We ran DFT-r2SCAN on Li4BrCl3 (space group Pm-3m, #221) and found that its static εr is 18.1. When LiC (space group Immm, #71) is calculated with DFT-PBEsol, the static εr is 6.2. When Sn3SiGe2C6 (space group Cm, #8) is calculated with DFT-PBE, the static εr is 12.8. When Ba2F2BrI (space group P4mm, #99) is calculated with DFT-PBEsol, the static εr is 9.6.